With r²SCAN, we obtain for orthorhombic ordered InAs0.4Sb0.6 (Imm2, orthorhombic) a frequency of the lowest Γ-point optical mode (negative values denote imaginary frequencies) of 38.08 cm^-1. With GGA-PBEsol, we obtain for FeIrCu2 (P4mm) (remark: not the ground state) a frequency of the lowest Γ-point optical mode (negative values denote imaginary frequencies) of 120.5 cm^-1. With HSE, we obtain for tetragonal GaAl2CuLa (I4mm, tetragonal) (+1.5% isotropic strain within the (001) plane) a frequency of the lowest Γ-point optical mode (negative values denote imaginary frequencies) of 101.8 cm^-1. With MACE-MPA-0 (machine-learned potential), we obtain for Mo2TiSi3 (Amm2) a frequency of the lowest Γ-point optical mode (negative values denote imaginary frequencies) of 104.0 cm^-1. With GGA-PBEsol, we obtain for cubic GaCuLaSr (F-43m, cubic) a frequency of the lowest Γ-point optical mode (negative values denote imaginary frequencies) of 69.41 cm^-1, an electron-phonon coupling strength λ of 0.641 and an electron MFP at 300 K of 3.756 nm. Calculations on rhombohedral Tl2MgO2 (R-3m, rhombohedral) with rev-vdW-DF2 yield a frequency of the lowest Γ-point optical mode (negative values denote imaginary frequencies) of 35.07 cm^-1, a mean κ_lat (T = 300 K) of 3.067 W/m·K, a κL perpendicular to c at 300 K of 4.063 W/m·K, a c-axis component of the lattice thermal conductivity tensor at 300 K of 1.074 W/m·K and a lattice thermal conductivity (κxx + κyy + κzz)/3 at 300 K with one isotope per element of 3.074 W/m·K. With PET-OMat-S (machine-learned potential), we obtain for Cu2AgZn (P4/mmm) a frequency of the lowest Γ-point optical mode (negative values denote imaginary frequencies) of 104.1 cm^-1. With GGA-PBEsol, we obtain for GaAlB2As4 (Cm) (on the lattice of GaAlB2P4) a frequency of the lowest Γ-point optical mode (negative values denote imaginary frequencies) of 26.76 cm^-1.